Computed values

crystal & space group & case & functional & remark & surface energy [J m-2] \\
\hline
SnGe4C & Cm & (010) surface, 7.6 Å film & r2SCAN & - & 0.83 \\
Fr2MgF4 & I4/mmm & (100) surface, 10.5 Å film & r2SCAN & - & 0.35 \\
C4 Mo1 W3(11-20) & P-6m2, No. 187 & film 5.8 angstroms in thickness & r2SCAN+SOC & doubtful: it includes the strain energy of another functional's geometry & 3.89 \\
BeCdHgTe3 & Cm & (010) surface, 6.5 Å film & r2SCAN & - & 0.24 \\
Cu2 O3 Zn1(100) & Pmmn, No. 59 & film 3.9 angstroms in thickness & WC & doubtful: it includes the strain energy of another functional's geometry & 1.20 \\
Si3 U1(311) & Pm-3m, No. 221 & film 12.0 angstroms in thickness & r2SCAN & - & 1.83 \\
Fe5 Nb1 V4(110) & P4/mmm, No. 123 & film 4.0 angstroms in thickness & MS1 & doubtful: it includes the strain energy of another functional's geometry & 2.54 \\
Na4 Se4 Sn1(101) & P-421c, No. 114 & film 10.8 angstroms in thickness & PBEsol+D3(BJ) & doubtful: it includes the strain energy of another functional's geometry & 0.47 \\
As1 Sc2(001) & P4/nmm, No. 129 & film 14.8 angstroms in thickness & r2SCAN & - & 1.13 \\
TaCrGaC & P-3m1 & (11-20) surface, 6.0 Å film & PBEsol & - & 2.71 \\
Ni1 Ru1 Sn2 Ta2(110) & I-42d, No. 122 & film 4.3 angstroms in thickness & PBEsol & - & 2.02 \\
As2 Hf1 Ni7(100) & I4/mmm, No. 139 & film 7.4 angstroms in thickness & r2SCAN+SOC & doubtful: it includes the strain energy of another functional's geometry & 1.72 \\
Fe2PtPdNi2 & P4/mmm & (101) surface, 7.7 Å film & EAM (force field) & - & 2.06 \\
Cu1 Ga1 Zn3(100) & Cmcm, No. 63 & film 6.4 angstroms in thickness & PBEsol & - & 0.95 \\
Ga5 P2 Sb3(100) & Imm2, No. 44 & film 6.2 angstroms in thickness & PET-OMat-S (machine-learned potential) & - & 0.51 \\
Cd4 Se2 Te3 Zn1(010) & Imm2, No. 44 & film 6.6 angstroms in thickness & BEEF-vdW & doubtful: it includes the strain energy of another functional's geometry & 0.30 \\
Bi1 In1 Sn3(010) & P21/m, No. 11 & film 8.0 angstroms in thickness & MS-PBEl & doubtful: it includes the strain energy of another functional's geometry & 0.35 \\
Ba1 Ge6 Ir4(001) & I-42m, No. 121 & film 13.4 angstroms in thickness & r2SCAN & - & 1.03 \\
Ga2 Hf2 Pt1(001) & C2/m, No. 12 & film 8.6 angstroms in thickness & PBEsol & - & 1.95 \\
Pb2Sn2SeTe3 & C2/m & (010) surface, 8.9 Å film & HSE06 & doubtful: it includes the strain energy of another functional's geometry & 0.19 \\
MnRu2Sn & Fm-3m & (110) surface, 4.3 Å film & PBEsol & not the ground state & 1.95 \\
Au1 C2 K1(110) & P4/mmm, No. 123 & film 9.0 angstroms in thickness & TPSS & doubtful: it includes the strain energy of another functional's geometry & 0.11 \\
Fe1 Zn2(001) & Cmcm, No. 63 & film 12.6 angstroms in thickness & PBEsol & - & 1.47 \\
As1 Bi2 S1(11-20) & R-3m, No. 166 & film 8.0 angstroms in thickness & HSE06 & doubtful: it includes the strain energy of another functional's geometry & 0.22 \\